According to r²SCAN with a full core hole, an O atom (neighbours Ga at 1.87 Å (which has 4 O), Ga at 1.91 Å (5 O), In at 2.14 Å (4 O); 3.65 Å from the defect) at an O vacancy (charge 0; the missing O was bonded to 2 In and 2 Zn; nearest metals In at 2.1 Å, In at 2.1 Å, Zn at 2.5 Å, Zn at 2.6 Å and Ga at 3.7 Å) in a-InGaZnO4 at a low density of 5.24 g/cm³ (1 eV broadening, energy scale calibrated to ZnO's measured peak) (remark: not checked against measurements; a learned potential made the glass; includes a lasting rearrangement of the glass) has a cross section at the 1st of 2 maxima in the O K-edge NEXAFS spectrum of 0.95 Mb and a X-ray absorption cross-section σ at the 2nd of 2 O K-edge peaks of 1.24 Mb.